Calculations on a manganese-for-copper substitution (site 2 of 2) in kesterite-type Cu₂ZnSnS₄ (doped with 25% manganese and biaxially strained by -0.8% in the (001) plane) with SCAN yield a M_tot per cell of 4.094 Bohr magnetons and a maximum site-projected spin moment of 4.123 Bohr magnetons.
With r2SCAN, we obtain for a neutral silver-site vacancy (site 1 of 2) in SrAg₄CdO₄ in No. 5 (supercell size: 30 atoms) a M_tot per cell of 0.947 Bohr magnetons and a maximum site-projected spin moment of 0.111 Bohr magnetons.
With optB88-vdW, we obtain for a lead-for-gallium substitution in InGaAs₂ in No. 156 (1 of 9 replaced) (remark: doubtful) a M_tot per cell of 0.277 Bohr magnetons and a maximum site-projected spin moment of 0.042 Bohr magnetons.
With r2SCAN+rVV10, we obtain for Ca substituting for Na in Cs2NaInF6 in Fm-3m (1 in 4) (remark: doubtful) a M_tot per cell of 0.407 Bohr magnetons and a maximum site-projected spin moment of 0.049 Bohr magnetons.
With PBE, we obtain for a neutral silicon-site vacancy (site 4 of 5) in Ge₃Si₅ in No. 156 (supercell size: 32 atoms) (remark: doubtful) a M_tot per cell of 0.336 Bohr magnetons and a maximum site-projected spin moment of 0.031 Bohr magnetons.
With HSE06, we obtain for a neutral nitrogen-site vacancy (3-fold site) in Al₂InN₃ in No. 36 (supercell size: 48 atoms) (remark: doubtful) a M_tot per cell of 0.500 Bohr magnetons and a maximum site-projected spin moment of 0.014 Bohr magnetons.
Calculations on a silicon-for-gallium substitution (site 2 of 2) in ScGaAlN₃ in No. 156 (1 of 6 replaced) with B3LYP (remark: doubtful) yield a M_tot per cell of 0.500 Bohr magnetons and a maximum site-projected spin moment of 0.123 Bohr magnetons.
Calculations on a neutral P vacancy (site 2 of 2) in In2Al2P3As in Pmm2 (32-atom cell) with r2SCAN (remark: doubtful) yield a M_tot per cell of 0.277 Bohr magnetons and a maximum site-projected spin moment of 0.040 Bohr magnetons.